DFT results

1. Cu(111) (bare) vs. AlN(0001) (top Al atoms: 75% NH2, 25% NH3), initial uptake of tetrakis(ethylmethylamido)hafnium with no inhibitor, precursor at 10 Pa: transition-state theory on optB88-vdW//r2SCAN+rVV10 (no better than guessing on published processes) (remark: r2SCAN+rVV10 missed its lab check on sticking probabilities; first steps on ideal surfaces, not a film's selectivity; this approach missed its lab check on selectivity; uptake on Cu(111) may be too high) log10[uptake rate on Cu(111) / uptake rate on AlN] at 150 °C 6.5, log10[uptake rate on Cu(111) / uptake rate on AlN] at 250 °C 6.9, log10[uptake rate on Cu(111) / uptake rate on AlN] at 350 °C 6.8